First-principles data

transition-state theory on HSE06-D3(BJ)//r2SCAN+rVV10 with a ωB97M-V cluster correction gives the reaction O-H* + SnMe(NMe2)3 → O-SnMe(NMe2)2* + HNMe2 (first ligand exchange) on (101) face of α-cristobalite (SiO2) bearing 4.9 single silanols (≡Si–OH) per square nanometre (lateral cell size 1.63 nm²) (remark: r2SCAN+rVV10 missed its lab check on barriers; a barrierless path may exist) a log10 of the rate constant of crossing the barrier in s⁻¹ (from the adsorbed state, 100 °C) of 9.9, a log10 of the rate constant of crossing the barrier in s⁻¹ (from the adsorbed state, 200 °C) of 10.3, a log10 of the rate constant of crossing the barrier in s⁻¹ (from the adsorbed state, 300 °C) of 10.6 and a log10 of the rate constant of crossing the barrier in s⁻¹ (from the adsorbed state, 400 °C) of 10.8.
transition-state theory on rev-vdW-DF2//r2SCAN+rVV10 gives the etch step (*Ge)(*GeH)2GeI + I(g) → (*GeH)2GeI2 + *Ge• (I• breaking the Ge-Ge back bond) on Ge(110) with a full layer of H, one on each top Ge atom (A = 1.36 nm² per surface cell) (remark: r2SCAN+rVV10 missed its lab check on barriers; semilocal DFT tends to lower or remove radicals' barriers) a log10 of the rate constant of crossing the barrier in s⁻¹ (from the adsorbed state, 25 °C) of 8.6, a log10 of the rate constant of crossing the barrier in s⁻¹ (from the adsorbed state, 250 °C) of 10.4 and a log10 of the rate constant of crossing the barrier in s⁻¹ (from the adsorbed state, 600 °C) of 11.4.
transition-state theory on ωB97M-V//r2SCAN+rVV10 with a CCSD(T) cluster correction gives the etch step (*Si)Si(OH)3 + H2O(g) + H2O(g) → *SiH + H2O(g) + Si(OH)4(g) (H2O breaking the last Si-Si back bond, with a second H2O as the proton's relay; once the site has reacted with 2 H2O) on Si(100)-(2×1):H with one H on each dimer atom (A = 1.18 nm² per surface cell) (remark: r2SCAN+rVV10 missed its lab check on barriers; a higher saddle may lie on the way; the saddle may be that of another motion) a log10 of the rate constant of crossing the barrier in s⁻¹ (from the adsorbed state, 25 °C) of -10.1, a log10 of the rate constant of crossing the barrier in s⁻¹ (from the adsorbed state, 250 °C) of -0.5 and a log10 of the rate constant of crossing the barrier in s⁻¹ (from the adsorbed state, 600 °C) of 4.6.
transition-state theory on HSE06-D3(BJ)//r2SCAN+rVV10 with a ωB97M-V cluster correction predicts that the reaction N-H* + Nb(OEt)5 → N-Nb(OEt)4* + EtOH (first ligand exchange) on β-Si3N4(0001) surface with 6.0 NH2/nm² and 6.0 NH/nm² (lateral cell size 1.50 nm²) (remark: r2SCAN+rVV10 missed its lab check on barriers; the products lie above the transition state) has a log10 of the rate constant of crossing the barrier in s⁻¹ (from the adsorbed state, 100 °C) of 1.5, a log10 of the rate constant of crossing the barrier in s⁻¹ (from the adsorbed state, 200 °C) of 3.9, a log10 of the rate constant of crossing the barrier in s⁻¹ (from the adsorbed state, 300 °C) of 5.5 and a log10 of the rate constant of crossing the barrier in s⁻¹ (from the adsorbed state, 400 °C) of 6.6.